According to r²SCAN+rVV10, a free-standing (001) film of 12 cation layers cut from polar orthorhombic (Pca21) ZrO2 (polar axis c, with 2 H2O taken up on each face and 1 × (H⁺ taken off on the positive face and H⁺ added on the negative face) per 27 Å² cell) (remark: not checked against measurements) has a mean bond length in cation plane 7 from the P+ surface of 2.149 angstrom, a mean bond length in cation plane 8 from the P+ surface of 2.148 angstrom, a mean bond length in cation plane 9 from the P+ surface of 2.148 angstrom, a mean bond length in cation plane 10 from the P+ surface of 2.148 angstrom, a mean bond length in cation plane 11 from the P+ surface of 2.148 angstrom and a mean bond length in cation plane 12 from the P+ surface of 2.147 angstrom.

At the r²SCAN+rVV10 level, a polar o-phase (Pca21) Hf0.5Zr0.5O2 (110) film with 16 layers of metal ions and vacuum on both sides (spontaneous polarization along c, Hf/Zr/Hf/Zr plane sequence, bare slab) (remark: not checked against measurements) shows a mean metal–ligand bond distance ⟨d⟩ in metal layer 7 numbered from the surface and averaged over the two faces of 2.140 angstrom and a mean metal–ligand bond distance ⟨d⟩ in metal layer 8 numbered from the surface and averaged over the two faces of 2.140 angstrom.